Crystal; Space group; Case; Theory; Remark; Result
conversion of adsorbed CH₂ and adsorbed oxygen into adsorbed CH and adsorbed OH on W(110); -; -; optB88-vdW//rev-vdW-DF2; the same calculation in rev-vdW-DF2 missed its lab check; activation energy relative to the separately adsorbed reactants 1.24 eV
InGaZnO₄ (space group R3m) doped with 3.1×10²¹ cm⁻³ Ce on 25% of the Ga sites; -; crystal with Ga and Zn in separate layers, periodic array of neutral dopants, at the undoped r2SCAN lattice, no spin-orbit coupling; TASK on r2SCAN geometries; "the same calculation in HSE06 missed its lab check; the band is ill-defined, so it's taken as rigid; dopant states pin the Fermi level, so the carrier count is an estimate"; "E_F relative to the VB edge 3.334 eV; energy upshift ΔE of the fundamental absorption edge 0.671 eV"
polar orthorhombic (Pca21) HfO2 with Ca on 3.12% of the cation sites and compensating vacancies on 1.56% of the O sites; -; (001) film at +3% biaxial strain, one quasi-random Hf31CaO63 cell, single domain, axis 1 the long one and 3 along the polarization as counted from fluorite; DFT-LDA; not checked against measurements; "piezoelectric stress coefficient e33 -2.29 C/m²; piezoelectric stress coefficient e31 -3.02 C/m²; piezoelectric stress coefficient e32 -1.95 C/m²; piezoelectric stress coefficient e15 -0.63 C/m²; piezoelectric stress coefficient e24 0.37 C/m²"
4H hexagonal BiAlO3; -; stress-free; DFT-LDA; "not checked against measurements; the 4H hexagonal cell's phonons weren't tested"; E − E_perovskite 327.5 meV per formula unit
CH3 adsorbed on Si-terminated PtSi(011) (axes b < a < c); -; -; RPBE//rev-vdW-DF2; the same calculation in rev-vdW-DF2 missed its lab check on binding energies; "Gibbs adsorption energy within the harmonic approximation at 200 °C and 10 Pa -1.41 eV; Gibbs adsorption energy within the harmonic approximation at 300 °C and 10 Pa -1.17 eV; Gibbs adsorption energy within the harmonic approximation at 400 °C and 10 Pa -0.94 eV"
CH₂CHCHCH* → CHCHCHCH* + H* on the Si-terminated (101̄1) surface of hexagonal MoSi₂; -; -; optB88-vdW//rev-vdW-DF2; not checked against measurements; reaction energy for separately adsorbed reactants and products -0.04 eV
amorphous In-Ga-Zn-O (In:Ga:Zn = 2:1:3); -; "Ga atom (bonded to 5 O; to 4 O without the defect; 3.46 Å from the defect) at interstitial H (charge -1; as a hydroxyl; nearest metals Zn at 2.4 Å, Zn at 2.5 Å, In at 2.6 Å, In at 2.6 Å and In at 2.7 Å)"; r²SCAN; "not checked against measurements; a learned potential made the glass; metals trap two of the electrons, and in HSE06 such forms are almost never as stable as charge +1; includes a lasting rearrangement of the glass; without the cell's charged background, about 0.2 eV higher per unit of positive charge; with the core hole its sign may differ"; "initial-state contribution to the Ga 1s binding energy shift from the average over Ga atoms in the defect-free film 0.09 eV; initial-state chemical shift of the Ga 1s XPS binding energy from the same atom's defect-free value -0.04 eV"
Ru; P6₃/mmc, hexagonal; Al–Al solute pair (both atoms on Ru lattice sites), 96-site supercell; PBEsol on rescaled r2SCAN geometries; "the same calculation in r2SCAN missed its lab check on indium's pairs in Cu and Ag; the interaction reaches far, so further shells and periodic images may matter"; binding energy (most stable structure identified, positive for attraction and negative for repulsion) 0.099 eV
baddeleyite-type HfO₂; -; complex of a substitutional N impurity at the O site and a substitutional N impurity at the O site (N(O)–N(O)), charge +1, spin 1/2, on the O site with 3 Hf at a mean 2.08 Å and the O site with 3 Hf at a mean 2.08 Å, about C1 symmetry, nucleus: Hf with 6 O at 2.05 to 2.25 Å and 1 N at 2.19 Å, 2.19 Å from the atom with the most spin; HSE; the isotropic part lacks core polarization; "¹⁷⁷Hf isotropic hyperfine parameter a_iso -10.6 MHz; axial hyperfine constant b of hafnium-177 with A∥ = a + 2b 0.76 MHz"
SiH₂I₂ on Si-terminated C54-TiSi₂(111); -; -; detailed balance with unit sticking on optB88-vdW//rev-vdW-DF2; "the same calculation in rev-vdW-DF2 missed its lab check on binding energies; a pose with a barely broken bond is lower; some starts fell apart, so it may be short-lived"; "log10(k_des/s⁻¹) at 200 °C 11.2; log10(k_des/s⁻¹) at 300 °C 12.1; log10(k_des/s⁻¹) at 400 °C 12.6"
gas-phase ion-pair formation e⁻ + Ti(OEt) → Ti⁺ + OEt⁻ + e⁻; -; -; B2GP-PLYP-D3(BJ)//ωB97X-D3(BJ); "not checked against measurements; a ground state's spin is unsure"; thermodynamic threshold (T = 0 K) 9.04 eV
amorphous InGaZnO4 (cooled at 270 K/ps); -; "O atom (of a hydroxyl; neighbours Zn at 2.05 Å (which has 4 O), Ga at 2.06 Å (5 O), In at 2.59 Å (6 O); H at 0.976 Å; 0.98 Å from the defect) at interstitial H (charge +1; as a hydroxyl; nearest metals Ga at 2.4 Å, Zn at 2.5 Å, Zn at 2.6 Å, In at 2.9 Å and Zn at 2.9 Å)"; HSE06 ΔSCF on r2SCAN geometries; "a learned potential made the glass; includes a lasting rearrangement of the glass; without the cell's charged background, about 0.2 eV higher per unit of positive charge"; O 1s binding energy relative to the average for oxygen in the defect-free film 1.77 eV